gas-phase reaction VCl3(NEt2) → VCl3 + NEt2 by a collision-limit estimate on CCSD(T)//PBE0-D3(BJ) (remark: not checked against measurements; the program warned about an electronic state) -> log10 of an upper bound on the high-pressure rate constant in s⁻¹ at 200 °C -15.0, log10 of an upper bound on the high-pressure rate constant in s⁻¹ at 300 °C -9.0, log10 of an upper bound on the high-pressure rate constant in s⁻¹ at 400 °C -4.8
clean m-ZrO₂(1̄11), reaction Zr* + 2 Ga(CH3)3(g) → [2 Ga in Zr's place, with 2 CH3 adsorbed]* + Zr(CH3)4(g) at a top Zr atom (originally bonded to 6 O), 1.33 nm² slab cell by rev-vdW-DF2//r2SCAN+rVV10 (remark: not checked against measurements) -> ΔE_conv 3.51 eV
W (tungsten) (space group Im3̄m, No. 229), interstitial nitrogen atom at the 1/2⟨111⟩ edge dislocation, b = 1/2⟨111⟩, line direction ⟨112⟩, slip plane (110), defect spacing of 7.7 Å along the line by RPBE on PBEsol geometries (remark: the same calculation in r2SCAN missed its lab check) -> binding energy to the dislocation (positive = attractive) 2.10 eV
CuHf₂Si₄ (space group Cmcm, No. 63), geometry optimized at the r²SCAN level, axis convention c < a < b by r2SCAN + spin-orbit coupling + Boltzmann transport with a constant mean free path (remark: the same calculation in r2SCAN missed its lab check; so anisotropic that a polycrystal's value can lie far from the mean) -> apparent carrier concentration from the magnitude of the mean Hall coefficient at 295 K 1.08 ×10²² cm⁻³, μH(295 K) per nm of mean free path 2.41 cm²/(V s)
In₂O₃ with an amorphous structure, O atom (bonded to 4 In; 3.89 Å from the defect) at interstitial H (charge +1; as a hydroxyl; nearest metals In at 2.6 Å, In at 2.6 Å, In at 2.7 Å, In at 3.1 Å and In at 3.3 Å) by DFT-r2SCAN (remark: such values missed their lab check; a learned potential made the glass) -> ¹⁷O quadrupole coupling C_Q (eQV_zz/h) -1.94 MHz, electric field gradient asymmetry parameter 0.85
reaction 1/2 [CoCl2]2(g) + SiCl4(g) + 3 H2(g) → CoSi(s) + 6 HCl(g) by rev-vdW-DF2 (remark: this method missed its lab check, putting depositions too far uphill) -> reaction energy from total electronic energies 1.04 eV, free energy change of the reaction at 200 °C, 1 bar of each gas 0.09 eV, free energy change of the reaction at 300 °C, 1 bar of each gas -0.11 eV, free energy change of the reaction at 400 °C, 1 bar of each gas -0.31 eV
2×1-reconstructed clean Si(001), reaction AsH3(g) → AsH2* + H* (dissociative adsorption) at facing atoms of two dimer rows (bare Si and bare Si), in-plane supercell area 2.36 nm² by RPBE//r2SCAN+rVV10 (remark: not checked against measurements; a state with two lone dangling bonds may have a lower, spin-polarized form) -> ΔE_rxn from the separated reactants to the product -1.48 eV
amorphous 1:3:2 indium-gallium-zinc oxide, O atom (bonded to 1 In and 2 Ga; 2.38 Å from the defect) at an O vacancy holding two H (charge 0; as two H on metals; the missing O was bonded to 2 In and 1 Ga; nearest metals In at 1.8 Å, Ga at 1.8 Å, In at 2.3 Å, Ga at 3.1 Å and Ga at 3.2 Å) by LAK on r2SCAN geometries (remark: such values missed their lab check; a learned potential made the glass) -> ¹⁷O quadrupole coupling C_Q (eQV_zz/h) 5.32 MHz
electron-induced ion-pair dissociation of gaseous YCl₃(AsH₃) into AsH₃⁺ and YCl₃⁻ by CCSD(T)//ωB97X-D3(BJ) (remark: not checked against measurements) -> thermochemical threshold at 0 K 8.87 eV
GaN (gallium(III) nitride), Sr(Ga), net charge -1 e by DFT-r2SCAN -> smallest eigenvalue of the on-site force-constant matrix of Sr 14.5 eV/Å², on-site force constant of Sr along the intermediate principal axis 15.6 eV/Å², on-site IFC of Sr (stiffest axis) 15.6 eV/Å²
an isolated pair of neutral Si and Ta atoms, lowest electronic state found, classical scattering by the repulsive part of the potential, by centre-of-mass energy by scalar-relativistic LDA (remark: not checked against measurements) -> elastic momentum-transfer cross section Qm at 100 eV 3.86 Å², elastic momentum-transfer cross section Qm at 300 eV 2.39 Å², elastic momentum-transfer cross section Qm at 1000 eV 1.23 Å², elastic momentum-transfer cross section Qm at 3000 eV 0.629 Å²
one Mo atom on free-standing pristine monolayer 1H-MoS2, at 4% biaxial tension by rev-vdW-DF2 on r2SCAN+rVV10 geometries (remark: the same calculation in r2SCAN+rVV10 missed its lab check) -> E_bind at the most favourable binding site, free-atom reference, positive when bound 3.89 eV
adsorbate-free (100) surface of Si₀.₅Ge₀.₅ with p(2×2)-ordered tilted dimers, C atom (bonded to H and 2 C) of intact adsorbed hexafluoroacetylacetone (enol), adsorbate coverage of 0.82 per nm² by HSE06 ΔSCF on r2SCAN+rVV10 geometries (remark: its lab check passed, but had no case like this; one random arrangement of the alloy; less sure, as electrons probably drifted into a level that the hole pulls down) -> C 1s XPS binding energy referred to the vacuum level of the surface before adsorption and calibrated to a single measured peak 289.62 eV
AlTa₃C₂ (space group P6₃/mmc, No. 194) by LAK (remark: not checked against measurements) -> resistivity–mean free path product for transport along a, constant-λ approximation 80.2 ×10⁻¹⁶ Ω m², ρ₀λ product along c (constant mean free path approximation) 108 ×10⁻¹⁶ Ω m², ρλ averaged over directions at constant λ 87.8 ×10⁻¹⁶ Ω m²
columnar-ordered B-substituted wurtzite AlN (B on 8.33% of cation sites, filled columns parallel to the c axis), unstrained Al₄₄B₄N₄₈ supercell by r2SCAN+rVV10 -> effective coordination number of Al 4.0, mean bond length at Al sites 1.884 Å, effective coordination number of B 4.0, mean bond length at B sites 1.649 Å, effective coordination number of N 3.8, mean bond length at N sites 1.849 Å
vapor-phase conversion of RuOF₄ and Si₂H₆ into RuH(O)F₃ and SiH₃SiH₂F by exchange of ligands by ωB97X-D3(BJ) (remark: a species has a lower, rearranged form) -> S(products) − S(reactants) at 298 K and 1 bar 32.2 J/(mol K), zero-point energy correction to the reaction enthalpy 2.8 kJ/mol
amorphous In-Ga-Zn oxide (In:Ga:Zn = 4:1:1), O atom (bonded to 4 In at 2.15 to 2.55 Å), defect-free, quenched sample 3 by LAK on r2SCAN geometries (remark: such values missed their lab check; a learned potential made the glass; the sign means little, as η is near 1) -> ¹⁷O quadrupole coupling C_Q (eQV_zz/h) -1.59 MHz
gaseous MoCl(NCMe)2, name: bis(acetonitrile)chloromolybdenum by binary-encounter-Bethe (BEB) theory on Hartree-Fock orbitals with an ωB97M-V threshold (remark: not checked against measurements; Hartree-Fock's electronic state may differ from DFT's) -> total ionisation cross section σ_ion for 50 eV electrons 21.0 Å², total ionisation cross section σ_ion for 70 eV electrons 22.0 Å², total ionisation cross section σ_ion for 100 eV electrons 21.2 Å², total ionisation cross section σ_ion for 200 eV electrons 16.8 Å², total ionisation cross section σ_ion for 500 eV electrons 9.85 Å², total ionisation cross section σ_ion for 1000 eV electrons 5.97 Å²
wurtzite AlN with Zn on 6.25% of the cation sites and Mo on 2.08% of the cation sites, stress-free, one quasi-random Al44Zn3MoN48 cell by DFT (LDA) -> stiffened longitudinal acoustic velocity along c 10.12 km s⁻¹
slab model of the tetragonal Hf₀.₅Zr₀.₅O₂ (001) surface (P42/nmc, free-standing, 6 cation layers), Miller indices referred to a 3.6 × 3.6 × 5.2 Å cell, alternating Hf and Zr planes, 4 H₂O adsorbed per 26 Å² cell on each surface by r2SCAN+rVV10 (remark: not checked against measurements; the film left that phase as it relaxed, and what it became depends on the search) -> mean Bader charge of surface H₂O species with no bonded cation neighbors 0.00 e, ⟨M–H₂O⟩ bond length for surface H₂O on 1 metal center 2.30 Å, mean Bader charge qB of surface H₂O ligands bound to 1 metal centre 0.00 e
organosilicate glass (SiCOH) with two methyl groups to three Si (modelled as Si27C18O45H54), reaction Si-O + H2O → Si-OH + H-O of one molecule with one Si-O bond, at one 1.61 Å bond picked for a low transition state, with the attacked Si bonded to 4 O, and the leaving O to 2 Si at an angle of 133° to the bond, before the molecule comes by r2SCAN+rVV10 (remark: the glass is a bond-switching model) -> net Bader charge of the silicon atom under attack 3.27 e, Bader charge q(O) of the leaving atom -1.63 e
aqueous Si(NHSiH₃)₂(OH)-OSiH₃ + H₃PO₄ reaction (Si–O cleavage, silicon oxynitride cluster model), 1 M etchant, 3 more waters treated explicitly, associative channel by PBE0-D3(BJ)/SMD//B3LYP-D4 (remark: this method missed its lab check) -> ΔG of the reactant complex vs. separated reactants (25 °C) 9.7 kJ/mol, free energy of the Si–O bond-forming transition state TS1 relative to the isolated reactants at 25 °C 47.0 kJ/mol, relative free energy ΔG of the adduct IM1 at 25 °C (separated reactants taken as zero) 10.0 kJ/mol, relative free energy of the second transition structure (H transfer) at 25 °C, with the sum of the isolated reactants set to zero 17.7 kJ/mol, relative Gibbs energy of the adduct INT2 (25 °C, separated reactants as zero) 1.1 kJ/mol, free energy of the Si–O bond-forming transition state TS3 relative to the isolated reactants at 25 °C 45.8 kJ/mol
dissociative electron attachment to gas-phase GeF₂Br yielding GeF₂⁻ + Br by PBE0-D3(BJ)//ωB97X-D3(BJ) (remark: not checked against measurements) -> thermochemical threshold at 0 K 0.40 eV
gas-phase dissociation SnCl2(NEt2)⁻ → SnCl(NEt2)⁻ + Cl by ωB97M-V//ωB97X-D3(BJ) (remark: not checked against measurements) -> energy change on dissociation at 0 K 4.44 eV
non-crystalline SiCN hydrogenated to 39 at.% H (cell formula Si₃₆N₂₂C₂₈H₅₄), one He atom, saddle point at one cell's bottleneck, ring of 13 Si + 10 C + 3 N, center 1.98 Å from the closest atom of the pristine glass, closest contact d(He–H) = 2.04 Å by r2SCAN+rVV10 (remark: the glass is a bond-switching model) -> largest harmonic wavenumber of the guest species with the host immobilized 340 1/cm, 2nd highest guest harmonic frequency in the frozen-host approximation 210 1/cm
PtSe₂ (top)/ZrS₂ (bottom) bilayer with antiparallel alignment and AbC AcB stacking, stacking written from the bottom layer up, anion sites capitalized, lattice mismatch fully accommodated by strain by optB86b-vdW (remark: not checked against measurements) -> Δφ (electrostatic potential in vacuum, above minus below) 33.2 mV, rigid-layer shear mode frequency 16.6 1/cm, layer-breathing mode (LBM) frequency for rigid layers 34.2 1/cm
surface-bound CH₃ on aluminum-terminated Al₃Ti(110) by rev-vdW-DF2 (remark: this method missed its lab check on binding energies) -> free energy of adsorption with harmonic vibrational contributions at 200 °C and 10 Pa -0.81 eV, free energy of adsorption with harmonic vibrational contributions at 300 °C and 10 Pa -0.59 eV, free energy of adsorption with harmonic vibrational contributions at 400 °C and 10 Pa -0.38 eV
decomposition of chemisorbed or physisorbed AlClI₂ to surface-bound AlI₂ and Cl on Al/Sc-terminated Al₃Sc(111) by r2SCAN+rVV10//rev-vdW-DF2 (remark: this method puts whole depositions too far uphill) -> energy of reaction with all species adsorbed separately 0.01 eV
clean TiN(100), reaction [C4H12NSi]* + Mo(NtBu)2(NMe2)2 → NMe2* + [C4H12NSi]Mo(NtBu)2(NMe2)* (Mo(NtBu)2(NMe2)2 = bis(tert-butylimido)bis(dimethylamido)molybdenum) at a full inhibitor layer of bis(dimethylamino)dimethylsilane (bound by SiMe2(NMe2)2 → SiC4H12N* + C2H6N*; 1.1 per nm²), in-plane cell area 1.78 nm² by r2SCAN+rVV10 (remark: its electronic state is in doubt) -> shorter of the two Mo-N distances involved in the reaction at the transition state 2.86 Å, longer reacting Mo-N distance at the transition state 3.72 Å, TS bond length of the reacting N–Ti pair 2.35 Å
intermediate in the aqueous cleavage of the Al-N bond of Al(OH)2(H2O)-NHAl(OH)2(H2O) (a cluster model of AlN) by NH2OH (by its O), 3 further explicit waters, etchant at 1 mol/L, a path on which the metal first binds the new group; at this point: with the bond whole and a new group other than water on the metal by ωB97M-V/SMD//B3LYP-D4 -> Wiberg bond order (WBO) of the aluminum–nitrogen bond to the leaving group 0.43, IAO net charge q(Al) of the central atom 1.45 e, IAO partial charge of the leaving nitrogen atom -1.05 e
SiH₂Cl₂* decomposition to SiHCl₂* + H* over Ni/Si-terminated NiSi(111) with 2.6 atoms/nm² of predeposited silicon, slab cell with a surface area of 1.16 nm² by optB88-vdW//rev-vdW-DF2 (remark: the same calculation in rev-vdW-DF2 missed its lab check on clean surfaces' barriers; it binds differently on the clean surface) -> change in apparent activation energy relative to the clean surface, both measured from the gas phase 0.13 eV
gas-phase electron-impact dissociative ionization Co(NH₂) + e⁻ → Co⁺ + NH₂ + 2e⁻ by B2GP-PLYP-D3(BJ)//ωB97X-D3(BJ) (remark: not checked against measurements) -> thermochemical threshold at 0 K 9.72 eV